Calculated properties

[HSE06 at r2SCAN's lattice] wurtzite ZnO [P63mc], Na on Zn's site next to Si on Zn's site, charge +1, C1 symmetry: average Si–O bond length over 4 bonds to the defect Si = 1.653 Å
[r2SCAN+rVV10//rev-vdW-DF2] reaction Si2H6* → SiH3SiH2* + H* on Si-terminated PtSi(011) (axes b < a < c) precovered with 4.4 PF3 per nm², supercell area of 1.58 nm² (remark: the same calculation in rev-vdW-DF2 missed its lab check on clean surfaces' barriers; the layer rearranges into a lower form than its reference; the layer has a lower arrangement that the search missed; the barrier may be too high, as the path starts above the reactants' lowest state; counts from the reactant's rearranged layer; the top may be too high, as its layer is in a higher form than the reactant's; the search may have missed a lower arrangement of the layer): energy barrier for the surface reaction from the adsorbed initial state = 1.22 eV
[PBEsol molecular dynamics] AlSb [F-43m], recoiling Al atom, bonded to 4 Sb, 144-atom cell at 0 K, kicked about 3° off [100], 53° from pointing at a bonded neighbour, on a line that passes 2.0 Å from the Sb atom 4.7 Å ahead (remark: not checked against measurements): displacement threshold energy E_d for creating a stable defect of any kind = 12.5 eV
[HSE06 on r2SCAN geometries] a-In–Ga–Zn–O with cation ratio In:Ga:Zn = 1:3:6, O atom (bonded to 4 Zn at 1.92 to 2.10 Å), sample 5, generated by quenching, no defect introduced (remark: such values missed their lab check; a learned potential made the glass): ¹⁷O C_Q = -1.69 MHz
[PBEsol on HSE06 geometries] HfZrO4 (hafnium zirconium oxide) [Pc, monoclinic], H interstitial defect adjacent to substitutional Y on the Zr site, polar o-phase, (001) planes stacked Hf/Zr/Hf/Zr, q = -1, spin state S = 1/2, local symmetry ~C1 (remark: this charge is never the stable one): combined contribution of all hydrogen atoms to the net spin magnetisation = 0.19 electrons, combined contribution of all hafnium atoms to the net spin magnetisation = 0.11 electrons, combined contribution of all oxygen atoms to the net spin magnetisation = 0.28 electrons, combined contribution of all yttrium atoms to the net spin magnetisation = 0.00 electrons, combined contribution of all zirconium atoms to the net spin magnetisation = 0.42 electrons
[transition-state theory on rev-vdW-DF2//r2SCAN+rVV10] hydroxylated bixbyite In2O3(111), with 3.4 bridging OH per nm², reaction O-H* + SnI4 → O-SnI3* + HI (first ligand exchange), 1.78 nm² cell (remark: r2SCAN+rVV10 missed its lab check on barriers; a lower path may exist; the products lie above the transition state; the saddle may be that of another motion): base-10 logarithm of the rate constant (s⁻¹) at 400 °C, with the adsorbed state as the initial state = 4.9
[rev-vdW-DF2//r2SCAN+rVV10] clean Ir(111) surface after uptake of 15.7 O atoms/nm², reaction 1/2 O2(g) → O(surface), 0.76 nm² supercell (remark: r2SCAN+rVV10 missed its lab check; a rebuilt layer, which a real surface needn't reach): ΔE_r averaged over coverage from 0 to this value = -1.22 eV, average reaction energy from 11.8 per nm² to this coverage = -0.59 eV
[r2SCAN+rVV10] SiH3(NiPr2) on the rutile SnO2 (110) surface, bare, molecularly adsorbed at 0.78 per nm² (remark: at best metastable, as a reacted form is lower in r2SCAN+rVV10): distortion energy of the surface on adsorption = 0.17 eV, deformation energy of the adsorbate = 0.27 eV, interaction energy between the deformed adsorbate and the deformed surface = -1.95 eV, ΔE_c,nl on adsorption (nonlocal dispersion term) = -0.55 eV
[PBEsol ΔSCF on r2SCAN+rVV10 geometries] NH2- and NH-covered beta-phase Si3N4(0001) (6.0 and 6.0 per nm², respectively), C atom (in C4H10O2Sb; bonded to 2 H, O and C; one of 2 alike) of the adsorbed product of the step N-H* + Sb(OEt)3 → N-Sb(OEt)2* + EtOH, coverage = 0.67/nm2 (remark: not checked against measurements; the product may have lower forms; less sure, as electrons probably drifted into a level that the hole pulls down): core-level C 1s binding-energy shift (relative to C bonded to 2 H, O and C in gaseous Sb(OEt)3) = -1.76 eV
[r²SCAN] amorphous indium-zinc oxide (2:1 In:Zn), O atom (bonded to 2 In and 2 Zn; 3.16 Å from the defect) at interstitial H (charge -1; as H on metal; nearest metals Zn at 1.6 Å, Zn at 1.7 Å, In at 2.9 Å, In at 3.3 Å and Zn at 3.6 Å) (remark: not checked against measurements; a learned potential made the glass; usually not the lowest form at this charge; includes a lasting rearrangement of the glass; without the cell's charged background, about 0.2 eV higher per unit of positive charge; with the core hole its sign may differ): initial-state ΔBE(O 1s) vs. the O mean in the defect-free film = 0.34 eV, ΔE_B(O 1s, initial state) with respect to the same site in the defect-free cell = 0.49 eV
[rev-vdW-DF2] the reaction Si3H8* → SiH3SiHSiH3* + H* on Si-terminated Mo3Si(110) precovered with 8.9 Cl per nm², 1.35 nm² cell (remark: this method missed its lab check on clean surfaces' barriers; the saddle has no imaginary mode on a rigid slab; the layer rearranges into a higher form than its reference, and a lower one may exist; the barrier may be too low, as DFT didn't follow the whole path; the saddle is mainly another motion than the bond's breaking): energy barrier for the surface reaction from the adsorbed initial state = 2.16 eV, E_TS relative to the gas-phase reactant = 1.78 eV
[DD-r2SCAN] zinc blende CdTe, substitutional Ta on the Cd site, total spin moment of 1 μB in the +2 charge state and 2 μB in the +1 charge state (remark: such values missed their lab check): emission bandwidth at 0 K for electron capture by a center of charge +2 = 0.15 eV, 0 K emission peak width (FWHM) for capture of a VBM hole by the +1 charge state = 0.14 eV